CuAl3 [C2/m] (+2.4% uniaxial strain along [100]) was studied in RPBE, where its volume equals 15 Å3/atom.